DFT results

| Crystal | System | Functional | Remark | Result |
|---|---|---|---|---|
| atomic Br adsorbed on Mo(321) | - | detailed balance with unit sticking on r2SCAN+rVV10//rev-vdW-DF2 | the same calculation in rev-vdW-DF2 missed its lab check on binding energies | common logarithm of the desorption rate coefficient k_des in s⁻¹ at 200 °C -33.1; common logarithm of the desorption rate coefficient k_des in s⁻¹ at 300 °C -24.8; common logarithm of the desorption rate coefficient k_des in s⁻¹ at 400 °C -19.1 |
| gas-phase reaction RhCp(cod) + H2 → RhH(cod) + CpH | cod: 1,5-cyclooctadiene | r2SCAN-D4//PBE0-D3(BJ) | not checked against measurements | heat of reaction at 298 K (ΔH, negative if exothermic) 206.7 kJ/mol |
| hydroxyl-terminated α-Al₂O₃(0001) with 15.3 bridging OH groups per nm² | etch step *Al + *OH + HCl(g) + H2O(g) → *Al-Cl + H2O(g) + H2O(g) (HCl turning OH into H2O, with H2O as the proton's relay), 1.37 nm² surface cell | rev-vdW-DF2//r2SCAN+rVV10 | not checked against measurements | ΔE_r from isolated reactants to desorbed products 0.32 eV; energy change from the separated reactants to the products as adsorbed, desorption not included -0.72 eV; E_des,total (both gaseous products) 1.03 eV |
| a free-standing (010) film of 6 cation layers cut from antipolar orthorhombic (Pbca) HfO2 | indexed on a 10.0 × 5.2 × 5.0 Å cell, at -3% biaxial strain, bare | PBEsol on r2SCAN+rVV10 geometries | not checked against measurements | surface energy γ (mean of both faces, relative to the equally strained crystal) 1.94 J/m²; energy relative to the unstrained bulk monoclinic (P21/c) phase 596.1 meV per cation; relative energy of the identically strained bulk counterpart (unstrained monoclinic P21/c bulk taken as zero) 117.6 meV per cation; unsigned vacuum potential jump ΔV_vac between opposite faces 0.00 eV |